compound, case, functional, remark, result
amorphous Ga-Zn-O with Ga:Zn = 2:1, "O atom (bonded to 2 Ga and 2 Zn; 3.49 Å from the defect) at an O vacancy holding two H (charge +2; as one H on metal and a hydroxyl; the missing O was bonded to 2 Ga and 2 Zn; nearest metals Ga at 1.7 Å, Ga at 2.3 Å, Zn at 2.4 Å, Zn at 2.5 Å and Ga at 3.5 Å)", DFT-r2SCAN, such values missed their lab check; a learned potential made the glass, nuclear quadrupole coupling constant C_Q of ¹⁷O 3.49 MHz; η (EFG) 0.11
non-crystalline In–Ga–Zn oxide with [In]:[Ga]:[Zn] = 2:3:1, "O atom (bonded to 1 In and 2 Ga at 1.85 to 2.13 Å), defect-free, melt-quenched sample 8", r2SCAN with semicore states, such values missed their lab check; a learned potential made the glass, nuclear quadrupole coupling constant C_Q of ¹⁷O 5.26 MHz
amorphous In-Ga-Zn oxide (In:Ga:Zn = 3:2:1), "O atom (bonded to 2 In and 2 Ga; 3.59 Å from the defect) at interstitial H (charge +1; as a hydroxyl; nearest metals Ga at 2.5 Å, In at 2.7 Å, Zn at 2.8 Å, Ga at 3.1 Å and In at 3.1 Å)", HSE06 on r2SCAN geometries, such values missed their lab check; a learned potential made the glass; includes a lasting rearrangement of the glass, nuclear quadrupole coupling constant C_Q of ¹⁷O 3.56 MHz